## amorphous oxide with a metal composition of In:Ga:Zn = 1:3:6, O atom (bonded to 1 Ga and 2 Zn; 2.94 Å from the defect) at interstitial H (charge +1; as a hydroxyl; nearest metals Zn at 2.4 Å, Zn at 2.4 Å, Zn at 2.5 Å, Ga at 2.6 Å and Zn at 2.6 Å)
r²SCAN results
remark: such values missed their lab check; a learned potential made the glass; the sign means little, as η is near 1
quadrupole coupling C_Q of ¹⁷O: 4.73 MHz
field-gradient asymmetry η: 0.94

## Al₇BN₈ (Cm), Moᵢ, chemically ordered alloy, elemental reservoirs (Δμi = 0 for all species)
r2SCAN with HSE06 band edges results
remark: a lower state may be missing; not checked against measurements
formation energy with Fermi level in mid gap: 4.40 eV
most stable charge with Fermi level in mid gap: 0.00 e

## C₂H₅ on Ir(111) at an initial Cp coverage of 1.9 nm⁻², 1.61 nm² surface supercell
optB88-vdW//rev-vdW-DF2 results
remark: the same calculation in rev-vdW-DF2 missed its lab check on clean surfaces; the layer has a lower arrangement that the search missed; the clean surface's cell may differ in width
change in adsorption energy from the clean surface (positive if weaker): -0.05 eV

## CH₃CH₂CH₂ adsorbate on the Si-terminated (021) surface of ZrSi₂ (axis setting c < a < b)
RPBE//rev-vdW-DF2 results
remark: the same calculation in rev-vdW-DF2 missed its lab check
formation energy (against CH4(g) and H2(g)): 1.77 eV